First-principles data

the reaction CH3C(CH2)O* → CH3C(CH)O* + H* on Ru(0001) / rev-vdW-DF2 (remark: not checked against measurements) / reaction energy with each species adsorbed separately: -0.35 eV
reaction Mo(N(CH3)2)* → Mo(CH3NCH2)* + H* on Mo(111) / optB88-vdW//rev-vdW-DF2 (remark: this method puts whole depositions too far uphill) / reaction energy with each species adsorbed separately: 0.04 eV
clean (111) surface of iridium, reaction BuSH → C4H9S* + H* (by C-H scission; BuSH = butanethiol), simulation cell cross-section 1.02 nm² / RPBE//r2SCAN+rVV10 (remark: not checked against measurements) / ΔE_rxn (separated reactants → adsorbed products, surface annealed): -0.04 eV
SiClN(CH3)2_ads → SiN(CH3)2_ads + Cl_ads on silicon-terminated TaSi2(10-12) / r2SCAN+rVV10//rev-vdW-DF2 (remark: not checked against measurements) / reaction energy with each species adsorbed separately: -0.17 eV
B/P co-doped amorphous silica (3 B and 2 P per 14 Si, Si28B6P4O75 supercell), reaction Si-O + HF → Si-F + H-O of one molecule with one Si-O bond, local geometry of one site picked for a low-energy final state: 1.61 Å bond from the attacked Si (4 O ligands) to the leaving O (bound to 1 B and 1 Si, 130° apart) / rev-vdW-DF2 on r2SCAN+rVV10 geometries (remark: the same calculation in r2SCAN+rVV10 missed its lab check on reaction energies; the glass is a bond-switching model) / product-state energy with the free molecule plus empty glass as the zero of energy (negative = more stable): -0.63 eV
Si(100)-(2×1) passivated with one H per dimer atom (two per dimer), etch step (*Si)SiF3 + HCl(g) → *SiH + SiClF3(g) (HCl breaking the last Si-Si back bond; once the site has reacted with 2 HF), 1.18 nm^2 surface supercell / HSE06-D3(BJ)//r2SCAN+rVV10 (remark: not checked against measurements; other bonds change too) / ΔE_rxn (separated reactants → adsorbed products, before desorption): -0.30 eV
bare W(110), reaction WCl4* → WCl3* + Cl* (further dissociation; following WCl5 → WCl4* + Cl*; the grafted W is bonded to four W of the surface), 1.13 nm² cell / rev-vdW-DF2//r2SCAN+rVV10 (remark: not checked against measurements; other bonds change too) / ΔE_rxn: -1.48 eV
the reaction SiHCl2* → SiCl2* + H* on Co/Si-terminated CoSi2(110) / RPBE//rev-vdW-DF2 (remark: not checked against measurements) / reaction energy with each species adsorbed separately: 0.06 eV
clean RuAl(110) slab, etch step HBr(g) → Br (on 2 Ru) + H (on 2 Ru) (HBr breaking its H-Br bond), 1.00 nm^2 surface supercell / rev-vdW-DF2//r2SCAN+rVV10 (remark: not checked against measurements; a state may be no true minimum; its electronic state is in doubt; r2SCAN+rVV10's magnetism here may be an artefact) / energy of the product relative to the separated reactants: -2.42 eV
the reaction cyclo[CH(SiI)CHCHCHCH]* → (Cp)* + SiI* on Ni-terminated δ-Ni2Si(100) (axes b < a < c) / optB88-vdW//rev-vdW-DF2 (remark: not checked against measurements; a bond is so stretched that an adsorbate may be little more than its pieces) / reaction energy with each species adsorbed separately: -0.05 eV
surface reaction Ta(NH3)Cl3(ads) → Ta(HCl)(NH2)Cl2(ads) on N-terminated ε-TaN(10-11) / optB88-vdW//rev-vdW-DF2 (remark: this method puts whole depositions too far uphill) / reaction energy with each species adsorbed separately: 1.33 eV
clean (110) face of SnO2 in the tetragonal rutile structure, etch step HBr(g) → Br (on 1 Sn) + H (on 1 O) (HBr splitting its H-Br bond, starting over Sn and O), supercell cross-section 1.29 nm² / rev-vdW-DF2//r2SCAN+rVV10 (remark: not checked against measurements; sensitive to the slab's thickness) / energy change on forming the product from the separated reactants: -2.30 eV
the reaction chain-C6* → 2 CCC* on Ni/Si-terminated NiSi(111), chain-C6: a chain of bare carbon atoms / optB88-vdW//rev-vdW-DF2 (remark: not checked against measurements; the surface itself rearranges) / reaction energy with each species adsorbed separately: -0.55 eV
clean (111) surface of copper, reaction [C4H9S]* + Hf(OtBu)4 → OtBu* + [C4H9S]Hf(OtBu)3* (Hf(OtBu)4 = tetrakis(tert-butoxo)hafnium) at a full inhibitor layer of butanethiol (bound by BuSH → C4H9S* + ½ H2; 6.1 per nm²), less one molecule per cell,, simulation cell cross-section 1.48 nm² / optB88-vdW//r2SCAN+rVV10 (remark: not checked against measurements; a product has no bond to the surface, and might desorb; a surface atom is drawn up, over an unknown barrier; the separated products may be too high) / reaction energy between isolated reactants and isolated products: 3.80 eV
*RhCl(PF3)2 + *B → *Rh(PF3)2 + *BCl on Rh(211) / rev-vdW-DF2 (remark: this method puts whole depositions too far uphill; a bond is so stretched that an adsorbate may be little more than its pieces) / reaction energy with each species adsorbed separately: -0.02 eV
Ni(CH2CHCH2)2_ads → Ni(CH2CHCH2)(CH2CCH2)_ads + H_ads on silicon-terminated NiSi2(111) / r2SCAN+rVV10//rev-vdW-DF2 (remark: this method puts whole depositions too far uphill) / reaction energy with each species adsorbed separately: 0.10 eV
*HCOOH + *Cl → *HCOO + *HCl on Ni(111) / optB88-vdW//rev-vdW-DF2 (remark: not checked against measurements) / reaction energy with each species adsorbed separately: 0.89 eV
amorphous SiOCN with 11% H (modelled as Si40O40N18C10H14), reaction Si-C + NH3 → Si-NH2 + H-C of one molecule with one Si-C bond, mean over 3 typical bonds / PBE0-D3(BJ) on r2SCAN+rVV10 geometries (remark: the same calculation in r2SCAN+rVV10 missed its lab check on reaction energies; the glass is a bond-switching model) / product-state energy with the free molecule plus empty glass as the zero of energy (negative = more stable): 0.60 eV
the reaction CH2OH* → CH2* + OH* on Co/Si-terminated CoSi(100) / rev-vdW-DF2 (remark: not checked against measurements) / reaction energy with each species adsorbed separately: -0.96 eV
amorphous Hf2Si2O5N2, reaction Si-N + NH3 → Si-NH2 + H-N of one molecule with one Si-N bond, at one 1.69 Å bond picked as typical, with the attacked Si bonded to 2 O and 2 N, and the leaving N to 3 Si at angles of 120° and 151° to the bond / rev-vdW-DF2 on r2SCAN+rVV10 geometries (remark: the same calculation in r2SCAN+rVV10 missed its lab check on reaction energies; a learned potential made the glass; other bonds change too; the search is unsure in glasses with a metal; the attacked bond doesn't fully break) / product-state energy with the free molecule plus empty glass as the zero of energy (negative = more stable): 1.20 eV
clean (0001) surface of cobalt, reaction AlMe2(OiPr) → AlMe(OiPr)* + Me* (AlMe2(OiPr) = isopropoxodimethylaluminium), simulation cell cross-section 0.84 nm² / optB88-vdW//r2SCAN+rVV10 (remark: not checked against measurements) / energy of the adsorbed products relative to the separated reactants: -1.92 eV
the reaction TiI4* + Si* → TiI3* + SiI* on Si-terminated TiSi(210) (axes b < c < a) / rev-vdW-DF2 (remark: this method puts whole depositions too far uphill) / reaction energy with each species adsorbed separately: 0.05 eV
β-phase Si3N4(0001) covered by 6.0 OH and 6.0 NH per nm², reaction O-H* + HfCp(NMe2)3 → O-Hf(NMe2)3* + CpH (HfCp(NMe2)3 = (cyclopentadienyl)tris(dimethylamido)hafnium), simulation cell cross-section 1.50 nm² / HSE06-D3(BJ)//r2SCAN+rVV10 (remark: not checked against measurements; the slab has a lower form) / reaction energy between isolated reactants and isolated products: -0.87 eV
clean Si(001)-2×1, strained by +3.0% in its plane, reaction Sb (second layer) + Si (top layer) → Sb (top layer) + Si (second layer) (direct exchange between the top two layers; the two bonded atoms swap places directly, with no adatom or vacancy to help), 2.51 nm² cell / rev-vdW-DF2//r2SCAN+rVV10 (remark: not checked against measurements; a bare dimer is flat rather than buckled in some state; its electronic state is in doubt; on this stretched face a flat dimer may be lower) / ΔE_rxn: -0.80 eV